We ran optB88-vdW//rev-vdW-DF2 on NHN* dissociation to N2* + H* at the (10-15) surface of ruthenium (remark: not checked against measurements) and found that its ΔE of reaction with adsorbates at infinite separation is -0.22 eV. When the reaction PhEt* + O* → cyclo[C(CHCH3)CHCHCHCHCH]* + OH* on Mo(111) (PhEt: ethylbenzene) is calculated with optB88-vdW//rev-vdW-DF2 (remark: not checked against measurements), the ΔE of reaction with adsorbates at infinite separation is 0.03 eV. We ran r2SCAN+rVV10 on the reaction Co(CO)3(NO) → Co(CO)2(NO)* + CO on methylated a-SiO2 representing SiOCH, with surface densities of 2.8 nm⁻² for Si-CH3 and 1.4 nm⁻² for OH (1.45 nm² surface unit cell) (remark: not checked against measurements; one patch of a glass that a learned potential made; the slab may have a lower form) and found that its reaction energy before product desorption, relative to the separated reactants is 0.73 eV, its ΔEr for non-interacting reactants going to non-interacting products is 1.11 eV and its by-product desorption energy is 0.38 eV.